Computed values

When Ag4 As1 Cl1 O4 in P21 is calculated with r2SCAN+rVV10, the cell volume per atom is 15.4 Å³/atom. We ran r²SCAN on the lithium manganese arsenide Li7Mn5As6 in C222 and found that its calculated energy band gap is 0.00 eV. When the hafnium cobalt beryllium boride HfCo3BeB in P6/mmm is calculated with r²SCAN, the E_f is -0.38 eV atom⁻¹. When the lead protactinium oxide Pb3Pa2O8 in I4/mmm (gap: HSE06, wavelength: 589, thickness: 500) is calculated with HSE06, changed by as much as spin-orbit coupling changes PBE's, the calculated band gap with SOC is 2.73 eV. When the rubidium copper chromium sulfide RbCuCrS3 in Cmcm is calculated with r²SCAN, the max. atomic moment is 2.72 Bohr magnetons, the magnetization is 0.20 T, the absolute spin polarisation at the Fermi level is 78 % and the energy change from FM to the most stable non-FM ordering is 2 meV per magnetic atom. We ran r2SCAN+U on Cs2MgMnF6 in P4/mmm and found that its density is 4.93 g/cm³. When the rubidium mercury manganese chloride Rb2HgMnCl6 in Fm-3m is calculated with r²SCAN, the magnetization M is 0.00 μB/atom. When the Rb-Co-Sn compound RbCoSn3 in P63/mmc is calculated with r2SCAN+rVV10, the density is 5.01 g/cm³, the cohesive energy is 3.31 eV atom⁻¹ and the electronic density of states at the Fermi level N(E_F) is 0.16 per eV per atom.